First-principles data

Na2PtSe2 (Cmc21) by r²SCAN -> wavenumber ν̃ of the most intense IR line 217 cm⁻¹, intensity of the strongest IR band 140 km/mol, total infrared absorption intensity 610 km/mol, highest infrared-active longitudinal optical mode frequency 234 cm⁻¹
La3O6Y (#206), mobile electrons by r2SCAN+SOC -> thermopower at 900 K for a doping level of 1e+18 cm⁻³ -586 uV/K, thermopower at 900 K for a doping level of 1e+19 cm⁻³ -389 uV/K, thermopower at 900 K for a doping level of 1e+20 cm⁻³ -201 uV/K, thermopower at 900 K for a doping level of 1e+21 cm⁻³ -54 uV/K
Bi2Se5Sr2 (#164) by r2SCAN+rVV10 and r2SCAN -> wavenumber ν̃ of the most intense IR line 103 cm⁻¹, intensity of the strongest IR band 1149 km/mol, total infrared absorption intensity 2807 km/mol, highest infrared-active longitudinal optical mode frequency 212 cm⁻¹
BaO8P2Si (#12), p-type carriers by r2SCAN+SOC -> thermopower at 300 K for a doping level of 1e+18 cm⁻³ 683 uV/K, thermopower at 300 K for a doping level of 1e+19 cm⁻³ 485 uV/K, thermopower at 300 K for a doping level of 1e+20 cm⁻³ 291 uV/K, thermopower at 300 K for a doping level of 1e+21 cm⁻³ 111 uV/K
O7Sr2Ta2 (#12) by r²SCAN -> % change in a per 1% change in cell volume 0.16, axial strain εb (%) at a volume strain of 1% 0.45, Δc/c (%) per 1% ΔV/V 0.39
wolframite-type ScNbO4 (P2/c), at 600 K by r²SCAN -> lattice component of thermal conductivity (κl) 4.4 W/(m·K), lattice thermal conductivity κl in the absence of isotopic disorder 4.4 W/(m·K), κL at 100 nm grain size 3.7 W/(m·K), lattice component of thermal diffusivity 1.3 mm²/s, ρc_v 3.28 MJ/(m³ K), anharmonic phonon linewidth as a percentage of phonon frequency (weighted by heat capacity) 4.3
ZnInON (Pca21) by r²SCAN -> centroid of the Zn-projected phonon DOS 177 cm⁻¹, centroid of the In-projected phonon DOS 160 cm⁻¹, centroid of the O-projected phonon DOS 413 cm⁻¹, centroid of the N-projected phonon DOS 533 cm⁻¹
Sr2ScSbO6 (P21/c), holes by r2SCAN+SOC -> thermopower at 300 K for a doping level of 1e+18 cm⁻³ 752 uV/K, thermopower at 300 K for a doping level of 1e+19 cm⁻³ 554 uV/K, thermopower at 300 K for a doping level of 1e+20 cm⁻³ 356 uV/K, thermopower at 300 K for a doping level of 1e+21 cm⁻³ 165 uV/K
MnSe3Zr (#11), at T = 600 K by r2SCAN+rVV10 -> lattice component of thermal conductivity (κl) 0.94 W/(m·K), lattice thermal conductivity κl in the absence of isotopic disorder 0.94 W/(m·K), κL at 100 nm grain size 0.84 W/(m·K), lattice component of thermal diffusivity 0.53 mm²/s, ρc_v 1.76 MJ/(m³ K), anharmonic phonon linewidth as a percentage of phonon frequency (weighted by heat capacity) 6.7
tetragonal LaNbO4 by r²SCAN -> vibrational Helmholtz free energy at 50 K 63 meV/atom, vibrational Helmholtz free energy at 100 K 61 meV/atom, vibrational Helmholtz free energy at 200 K 49 meV/atom, vibrational Helmholtz free energy at 298 K 30 meV/atom, vibrational Helmholtz free energy at 600 K -65 meV/atom, vibrational Helmholtz free energy at 1000 K -246 meV/atom
ordered Cd0.75Zn0.25Te (#215), p-type carriers by HSE06+SOC -> thermopower at 600 K for a doping level of 1e+18 cm⁻³ 563 uV/K, thermopower at 600 K for a doping level of 1e+19 cm⁻³ 366 uV/K, thermopower at 600 K for a doping level of 1e+20 cm⁻³ 181 uV/K, thermopower at 600 K for a doping level of 1e+21 cm⁻³ 61 uV/K
I6PbTh (#163) by r2SCAN+rVV10 -> maximum phonon wavenumber 163 cm⁻¹, ⟨ωph⟩ 70 cm⁻¹, ΘD from the first moment of the phonon DOS 133 K, widest gap in the phonon density of states 8 cm⁻¹, zero-point vibrational energy 12.9 meV/atom, heat capacity per unit mass at constant volume and 298 K 0.164 J/g·K
ordered Mg0.2Cd0.8Te (#119) by r2SCAN and r2SCAN+rVV10 -> largest linear electro-optic coefficient 5.58 pm/V, max. electro-optic FOM (n³r) 99.8 pm/V, maximum electro-optic figure of merit n³r/ε (ε along the field) 10.3 pm/V
Na3SmBr6 (R-3) by r2SCAN+rVV10 and r2SCAN -> Fröhlich α (holes) 9.24, mean energy of the longitudinal polar phonons 23 meV
P2RbS7V (#5) by r2SCAN+rVV10 and HSE06 -> single-crystal elastic constant C11 82.1 GPa, single-crystal elastic constant C12 15.9 GPa, single-crystal elastic constant C13 11.5 GPa, single-crystal elastic constant C22 53.5 GPa, single-crystal elastic constant C23 7.8 GPa, single-crystal elastic constant C33 29.4 GPa
Ca3AlN3 (P21/c), at 300 K by r²SCAN -> κ_lat (a axis) 3.4 W/(m·K), κ_lat (b axis) 3.1 W/(m·K), lattice thermal conductivity along [001] 3.4 W/(m·K)
AgCoF6In (#163), at T = 300 K by r2SCAN+U -> frequency ω at which the normalized cumulative κL of 100 nm grains reaches 50% 44 cm⁻¹, frequency ω at which the normalized cumulative κL of 100 nm grains reaches 90% 189 cm⁻¹
Ba2IrMgO6 (#225), at T = 300 K by r²SCAN -> frequency ω at which the normalized cumulative κL of 100 nm grains reaches 50% 81 cm⁻¹, frequency ω at which the normalized cumulative κL of 100 nm grains reaches 90% 205 cm⁻¹
CaGe2O7V (#5) by r2SCAN+U and HSE06 -> largest longitudinal piezoelectric stress constant 1.67 C/m2, largest longitudinal piezoelectric charge coefficient 20.0 pC/N, largest shear piezoelectric modulus d 46.7 pC/N, absolute hydrostatic piezoelectric constant dh 3.8 pC/N, maximum longitudinal g coefficient 101 mV m/N, highest electromechanical coupling constant K² (thickness mode) 9.2 %
ordered W0.25Mo0.75Se2 (#187), W 4f core level, reference: tungsten, in space group 229 by r²SCAN -> core-level binding energy referenced to the VBM 31.78 eV, BE shift 0.38 eV, core-level shift in the initial-state approximation 0.28 eV, BE shift due to core-hole screening 0.10 eV
ordered Zr0.5Ti0.5F3 (#166) by r2SCAN+U -> heat capacity per unit mass at constant volume and 298 K 0.671 J/g·K
Al2N3Y (#36), at T = 300 K by r²SCAN -> median mean free path of heat carriers 150 nm, median phonon group velocity (heat-carrying modes) 4.0 km s⁻¹, median relaxation time τ of the heat carriers 33 ps
Ba(C2H2O4)(C2O4)·2H2O (C2/c), electrons by HSE06+SOC (remark: The electrons are so heavy that they may hop rather than move in bands, which the calculation assumes) -> thermopower at 300 K for a doping level of 1e+18 cm⁻³ -775 uV/K, thermopower at 300 K for a doping level of 1e+19 cm⁻³ -576 uV/K, thermopower at 300 K for a doping level of 1e+20 cm⁻³ -377 uV/K, thermopower at 300 K for a doping level of 1e+21 cm⁻³ -172 uV/K
CuZnGaSe3 (Cm) by r²SCAN -> wavenumber ν̃ of the most intense IR line 220 cm⁻¹, intensity of the strongest IR band 191 km/mol, total infrared absorption intensity 953 km/mol, highest infrared-active longitudinal optical mode frequency 278 cm⁻¹